Zn3MoN4 in P-43m was studied in hybrid DFT (HSE06), where its total magnetic moment per atom equals 0.00 μB/atom. Within r2SCAN+D4, monoclinic ThGeSe$_3$ in P2$_1$/m, No. 11 is found to have an atomic volume of 25.8 Å³/atom. Within DFT (r2SCAN), rhombohedral PbIn$_{32}$Sn$_8$S$_{31}$ in R3, No. 146 is found to have a calculated density of 4.87 g/cc, an energy above the convex hull of competing phases of 16 meV atom⁻¹ and a cohesive energy (E$_{coh}$) of 3.36 eV per atom. monoclinic Ca$_4$Tc$_5$O$_{20}$ in C2/c, No. 15 was studied in DFT (r2SCAN) (remark: the magnetic order is undecided), where its total magnetic moment per atom equals 0.10 μB/atom.